Calculated properties

Task: estimate the GLLB-SC result for Zn5CdTe6 [#21].
Answer: hole conductivity effective mass (directional harmonic mean) 0.275 m₀

Q: What does PBEsol give for FeZrRbAs2 [#119] (FM spin arrangement)?
A: The density of states within about 0.4 eV of the Fermi energy is 0.549 states/eV per atom, the spin polarization near EF is -80.85 % and the largest atomic spin magnetic moment is 2.727 μ_B.

Task: estimate the PBEsol result for lanthanum yttrium oxide (LaYO3) [#156].
Answer: theoretical band gap Eg 4.01 eV

Task: estimate the PBEsol result for NiPtCo [#44] (-2% biaxial strain parallel to (001)).
Answer: density of states within about 0.2 eV of the Fermi energy 0.979 states/eV per atom, ⟨vF⟩ 3.152 10⁵ m/s, spin polarization near EF -60.68 % and largest atomic spin magnetic moment 1.840 μ_B

Q: What does PBEsol give for ordered Mg0.125Cd0.375Zn0.5O [#156] (+2% biaxial strain parallel to (0001))?
A: The a is 6.853 Å, the cell length c is 5.362 Å, the density is 5.718 g/cm3, the average nearest-neighbor distance is 2.013 Å, the shortest Zn–neighbor distance in the first coordination shell is 1.959 Å and the longest Zn–X distance (X = first-shell neighbor) is 2.054 Å.

Q: What does HSE06 give for TiSnPb2O6 [#160]?
A: The theoretical band gap Eg is 3.94 eV.

Task: estimate the LDA result for MoSnSSe3 [#156].
Answer: enthalpy of formation -0.35 eV/atom

Q: What does PBE give for TiGeSi [F222] (-1.5% uniaxial strain along [001])?
A: The a is 4.957 Å, the b is 8.481 Å, the cell length c is 8.569 Å, the density is 5.479 g/cm3, the average nearest-neighbor distance is 2.573 Å and the shortest Si–neighbor distance in the first coordination shell is 2.572 Å.

Task: estimate the GFN1-xTB (tight binding) result for SnGe [P63/mmc].
Answer: V/N 21.4 Å3/atom

Q: What does PBE give for hexagonal iron telluride?
A: The magnetic moment is 0.75 μB per atom.

Task: estimate the PBE result for calcium tungstate (CaWO4) [#88] (-1% biaxial strain parallel to (001)).
Answer: hole conductivity effective mass (directional harmonic mean) 2.207 m₀, strain energy 1.538 meV atom⁻¹ and mean in-plane stress (negative in compression) -1.592 GPa

Task: estimate the r2SCAN result for ruthenium disulfide (RuS2) [#194] (remark: doubtful: it includes the strain energy of another functional's geometry).
Answer: energy relative to the pyrite phase 479.0 meV atom⁻¹

Task: estimate the PBE result for gallium(III) sulfide (Ga2S3) [#9] (at the lattice parameters of Ga2Se3) (remark: doubtful).
Answer: theoretical band gap Eg 1.45 eV
Experiment gives unstrained Ga2S3 (α) an optical gap of 3.42 eV (77 K).

Q: What does AM05 give for VTiSi4 [#22] (biaxially strained by +2% in the (100) plane, cell otherwise fixed)?
A: The density of states within about 0.2 eV of the Fermi energy is 0.369 states/eV per atom.

Q: What does PBEsol give for Ba2H3NO6 [#189]?
A: The conduction-band effective mass is 3.35 m₀.

Task: estimate the PET-MAD-S 1.6+D3(BJ) (machine-learned potential) result for Zr2LaNaO6 [#121] (+2% biaxial strain parallel to (001)).
Answer: strain energy 9.572 meV atom⁻¹ and mean in-plane stress (negative in compression) 5.520 GPa

Task: estimate the rigid-ion Morse (force field) result for ordered Sr0.5Ca0.5ZrO3 [#44] (P = 5 GPa).
Answer: V/N 13.3 Å3/atom

Task: estimate the PBE+D3(BJ) result for MoCrS4 [P-6m2].
Answer: enthalpy of formation -0.91 eV/atom

Q: What does PBE give for NbTa2C3 [#71] (at the lattice parameters of Ta2VC3)?
A: The density of states within about 0.2 eV of the Fermi energy is 0.298 states/eV per atom.

Task: estimate the PBEsol result for tetragonal dimanganese antimonide (remark: not the ground state).
Answer: density of states within about 0.2 eV of the Fermi energy 0.948 states/eV per atom, spin polarization near EF -44.35 % and largest atomic spin magnetic moment 3.175 μ_B
Measurements on Mn2Sb (P4/nmm) find an ordered moment of 3.87 μB (Cu2Sb type, for Mn, site M(II)).

Task: estimate the PBE+D3(BJ) result for alpha-PbO2-type germanium dioxide (remark: doubtful: it includes the strain energy of another functional's geometry).
Answer: enthalpy of formation -1.66 eV/atom
In the lab, GeO2 (phase not stated) shows a formation enthalpy of -138.7 kcal/mol, or -2.005 eV/atom (crystalline).

Q: What does rev-vdW-DF2 give for cubic germanium telluride?
A: The a is 5.985 Å, the density is 6.205 g/cm3, the average nearest-neighbor distance is 2.992 Å and the min. NN distance for Ge is 2.992 Å.
As measured, GeTe (Fm-3m) has a = 6.02 Å (cubic) and a density of 6.16 g/cm³ (cubic, 298 K).

Task: estimate the r²SCAN+rVV10 result for TiNbSe3Te [#156] (+1.5% biaxial strain parallel to (0001)).
Answer: a 3.589 Å, cell length c 12.80 Å, density 5.875 g/cm3, average nearest-neighbor distance 2.636 Å, shortest Nb–neighbor distance in the first coordination shell 2.599 Å and longest Nb–X distance (X = first-shell neighbor) 2.812 Å

Task: estimate the revPBE result for MnGe2 [#140].
Answer: density of states within about 0.2 eV of the Fermi energy 0.542 states/eV per atom, spin polarization near EF -14.91 % and largest atomic spin magnetic moment 1.759 μ_B

Task: estimate the PBE result for a sheet of GaSe (-0.8% biaxial strain in its plane).
Answer: strain energy 1.313 meV atom⁻¹ and avg. in-plane σ2D (tension > 0) -0.713 N/m

Q: What does WC give for Nb3Mo3CoAg [R3] (+1.5% biaxial strain in the (0001) plane)?
A: The magnetic moment is 0.16 μB per atom.

Task: estimate the HSE06@PBE result for CuPt-ordered GaP0.5As0.5.
Answer: theoretical minimum direct energy gap 1.457 eV
Experiment gives GaP0.5As0.5 (alloy, F-43m) a smallest direct gap of 2.04 eV (polycrystal, 1e+17 carriers per cm³, 300 K, electroreflectance).

Q: What does rev-vdW-DF2 give for Al3B5As8 [#6] (P = 4 GPa)?
A: The longest B–X distance (X = first-shell neighbor) is 2.148 Å and the relative change in volume ΔV/V0 is -6.003 %.

Q: What does EAM (force field) give for L10 NiFe [P4/mmm] (-0.5% biaxial strain in the (001) plane)?
A: The strain energy is 0.219 meV atom⁻¹ and the mean in-plane stress (negative in compression) is -0.634 GPa.

Q: What does PBEsol give for W2MoSi6 [C222] (+1.5% biaxial strain in the (001) plane, other dimensions held)?
A: The average nearest-neighbor distance is 2.566 Å, the shortest Si–neighbor distance in the first coordination shell is 2.560 Å and the longest Si–X distance (X = first-shell neighbor) is 2.712 Å.

Task: estimate the PBEsol result for V2YLaO6 [#31] (+1.5% shear, axes [001] and [100]).
Answer: average nearest-neighbor distance 2.049 Å, shortest V–neighbor distance in the first coordination shell 1.971 Å and longest V–X distance (X = first-shell neighbor) 2.010 Å

Q: What does GW (G0W0 from PBE) give for Al2InP3 [#156] ([1-100] axis strained uniaxially by +1%)?
A: The theoretical minimum direct energy gap is 2.365 eV.